Relaxed structures from a DFT study of the reaction O-H* + GeI4 → O-GeI3* + HI (first ligand exchange) on hydroxylated monoclinic HfO2(-111), with 2.3 terminal OH and 2.3 bridging OH per nm²

They can include metastable forms, forms that only their symmetry keeps from distorting, and reference structures, such as a clean host or a free molecule. Many lattices were held, and may come from another functional. Learned potentials proposed many of the starting structures, and made any amorphous part.

A slab (1 Ge, 12 H, 36 Hf, 4 I and 78 O atoms), relaxed in r2SCAN+rVV10 with the first 45 atoms held:
131
Lattice="11.8704 0 0 -4.9449 11.0328 0 0 0 27.5" pbc="T T F"
H 5.751 0.775 6.004
H 0.148 4.439 6
H 6.411 8.122 6.001
O 6.536 0.742 6.556
O 0.933 4.409 6.553
O 7.196 8.091 6.554
H 7.313 2.317 6.789
H 1.708 5.995 6.787
H -3.897 9.674 6.787
O 7.827 3.063 7.194
O 2.221 6.74 7.193
O -3.384 10.418 7.194
O 10.59 0.437 7.717
O 4.985 4.115 7.717
O -0.62 7.793 7.717
O 4.18 0.523 7.891
O -1.425 4.201 7.891
O 4.84 7.878 7.891
O 1.743 1.992 8.309
Hf 9.5 2.307 8.263
O 8.008 5.67 8.308
Hf 3.895 5.984 8.263
O 2.403 9.348 8.307
Hf -1.71 9.662 8.263
Hf 6.26 0.164 8.485
O 8.253 0.694 8.528
Hf 3.756 2.563 8.468
Hf 0.655 3.841 8.484
O 2.648 4.372 8.528
Hf -1.849 6.241 8.467
Hf 6.92 7.519 8.484
O -2.957 8.05 8.527
Hf 4.416 9.918 8.467
Hf 0.508 0.409 8.787
Hf 6.774 4.087 8.787
Hf 1.168 7.764 8.787
O 5.817 2.116 9.188
O 0.213 5.793 9.187
O 6.478 9.47 9.187
O -0.556 2.245 9.378
O 5.71 5.923 9.378
O 0.104 9.6 9.378
O 8.502 3.201 9.728
O 2.897 6.879 9.728
O -2.708 10.556 9.728
O 3.699 2.769 10.438
O -1.904 6.442 10.434
O 4.359 10.121 10.434
O 6.609 0.152 10.782
O 1.009 3.828 10.789
O 7.27 7.507 10.783
O 0.206 0.297 10.936
O 6.47 3.977 10.94
O 0.867 7.652 10.937
Hf 5.487 1.983 11.299
Hf -0.112 5.656 11.294
Hf 6.15 9.334 11.292
Hf -0.268 2.278 11.54
Hf 0.39 9.634 11.538
O 4.222 0.412 11.615
O -1.379 4.091 11.617
Hf 5.994 5.958 11.553
O 4.883 7.769 11.612
O 9.622 1.683 11.67
Hf 8.51 3.494 11.749
O 4.019 5.361 11.683
O -1.589 9.039 11.671
Hf 2.909 7.174 11.752
Hf -2.701 10.849 11.751
Hf 8.357 0.12 11.98
Hf 2.759 3.79 11.995
Hf -2.852 7.474 11.98
O 8.035 5.476 12.344
O 2.424 9.154 12.348
O 1.765 1.794 12.352
O 7.234 1.951 12.503
O 1.637 5.629 12.509
O -3.978 9.303 12.507
O -1.055 6.692 12.835
O 5.208 10.366 12.84
O 4.544 2.999 12.856
O -0.286 2.52 13.572
O 5.987 6.224 13.582
O 0.378 9.891 13.571
O 8.8 3.525 13.912
O 3.198 7.226 13.928
O -2.419 10.875 13.915
O 2.415 3.643 14.092
O -3.176 7.335 14.076
O 3.079 11.02 14.072
Hf 1.46 1.679 14.506
Hf 7.733 5.36 14.49
Hf 2.121 9.047 14.501
O -0.016 5.07 14.709
O 5.588 1.392 14.759
Hf 7.582 1.931 14.793
Hf 4.485 3.212 14.835
Hf 1.982 5.611 14.782
Hf -1.113 6.887 14.8
O 6.242 8.752 14.756
Hf -3.629 9.279 14.796
Hf 5.147 10.579 14.803
O 0.238 0.09 15.011
Hf -1.263 3.472 15.025
O 6.506 3.771 14.988
O 0.897 7.452 14.996
Hf -0.61 10.818 15.03
Hf 4.995 7.153 15.069
O 4.048 5.244 15.348
O 9.656 1.574 15.399
O -1.556 8.925 15.403
O 3.246 1.633 15.579
O -2.337 5.338 15.565
O 3.906 9.056 15.571
O 0.41 2.721 16.091
O 6.722 6.374 16.066
O 1.068 10.069 16.098
H 0.925 3.486 16.476
H 7.229 7.133 16.472
H 1.591 10.824 16.487
O 7.319 1.319 16.724
O 1.665 5.027 16.708
O 7.966 8.662 16.725
H 8.13 1.273 17.241
H 2.443 4.965 17.272
H -3.101 8.612 17.252
I 4.527 3.164 18.206
I 4.384 7.343 18.283
I 7.974 5.27 19.072
Ge 5.482 5.258 19.264
I 4.831 5.22 21.691

A slab (1 Ge, 11 H, 36 Hf, 3 I and 78 O atoms), relaxed in r2SCAN+rVV10 with the first 45 atoms held:
129
Lattice="11.8704 0 0 -4.9449 11.0328 0 0 0 27.5" pbc="T T F"
H 5.751 0.775 6.004
H 0.148 4.439 6
H 6.411 8.122 6.001
O 6.536 0.742 6.556
O 0.933 4.409 6.553
O 7.196 8.091 6.554
H 7.313 2.317 6.789
H 1.708 5.995 6.787
H -3.897 9.674 6.787
O 7.827 3.063 7.194
O 2.221 6.74 7.193
O -3.384 10.418 7.194
O 10.59 0.437 7.717
O 4.985 4.115 7.717
O -0.62 7.793 7.717
O 4.18 0.523 7.891
O -1.425 4.201 7.891
O 4.84 7.878 7.891
O 1.743 1.992 8.309
Hf 9.5 2.307 8.263
O 8.008 5.67 8.308
Hf 3.895 5.984 8.263
O 2.403 9.348 8.307
Hf -1.71 9.662 8.263
Hf 6.26 0.164 8.485
O 8.253 0.694 8.528
Hf 3.756 2.563 8.468
Hf 0.655 3.841 8.484
O 2.648 4.372 8.528
Hf -1.849 6.241 8.467
Hf 6.92 7.519 8.484
O -2.957 8.05 8.527
Hf 4.416 9.918 8.467
Hf 0.508 0.409 8.787
Hf 6.774 4.087 8.787
Hf 1.168 7.764 8.787
O 5.817 2.116 9.188
O 0.213 5.793 9.187
O 6.478 9.47 9.187
O -0.556 2.245 9.378
O 5.71 5.923 9.378
O 0.104 9.6 9.378
O 8.502 3.201 9.728
O 2.897 6.879 9.728
O -2.708 10.556 9.728
O 3.7 2.765 10.433
O -1.906 6.445 10.434
O 4.362 10.123 10.44
O 6.615 0.149 10.788
O 1.004 3.828 10.779
O 7.271 7.514 10.79
O 0.207 0.295 10.94
O 6.471 3.974 10.937
O 0.865 7.657 10.938
Hf 5.495 1.978 11.292
Hf -0.114 5.655 11.292
Hf 6.144 9.341 11.303
Hf -0.27 2.277 11.541
Hf 5.996 5.957 11.54
O 4.223 0.414 11.604
O -1.381 4.089 11.614
O 4.884 7.77 11.621
Hf 0.391 9.638 11.554
O 9.623 1.68 11.674
O 4.018 5.364 11.671
O -1.589 9.039 11.684
Hf -2.692 10.857 11.748
Hf 8.511 3.49 11.751
Hf 2.902 7.175 11.751
Hf 8.363 0.113 12
Hf 2.754 3.799 11.975
Hf -2.849 7.465 11.981
O 1.766 1.801 12.343
O 8.033 5.471 12.344
O 2.424 9.153 12.356
O 7.237 1.944 12.51
O 1.628 5.63 12.494
O -3.969 9.308 12.522
O 4.55 3.011 12.832
O -1.064 6.679 12.841
O 5.212 10.364 12.865
O -0.282 2.531 13.571
O 5.984 6.202 13.57
O 0.382 9.918 13.584
O 8.795 3.526 13.913
O 3.187 7.199 13.911
O -2.407 10.898 13.915
O 2.42 3.669 14.064
O -3.2 7.318 14.081
O 3.087 11.009 14.098
Hf 1.466 1.694 14.498
Hf 7.732 5.35 14.497
Hf 2.116 9.04 14.508
O -0.015 5.067 14.729
O 6.256 8.744 14.741
Hf -3.608 9.288 14.735
O 5.589 1.396 14.753
Hf 7.584 1.926 14.801
Hf 4.491 3.224 14.794
Hf 1.976 5.606 14.793
Hf -1.121 6.884 14.806
Hf 5.151 10.562 14.851
O 0.262 0.08 15.006
Hf -1.265 3.469 15.032
O 6.506 3.769 14.998
Hf 4.994 7.147 15.02
O 0.893 7.447 14.996
Hf -0.61 10.833 15.072
O -1.553 8.913 15.315
O 9.656 1.58 15.392
O 4.05 5.252 15.395
O 3.26 1.7 15.533
O -2.349 5.33 15.567
O 3.913 8.997 15.558
O 0.414 2.713 16.087
O 6.663 6.364 16.092
O 1.083 10.064 16.098
H 0.932 3.466 16.489
H 7.195 7.078 16.508
H 1.599 10.809 16.509
O 7.305 1.337 16.735
O 1.696 4.994 16.715
O -3.84 8.671 16.718
H 8.101 1.313 17.274
H 2.487 4.951 17.261
Ge -3.886 9.451 18.238
I 5.791 10.753 18.307
I -1.888 11.005 18.432
I 8.019 7.757 20.079
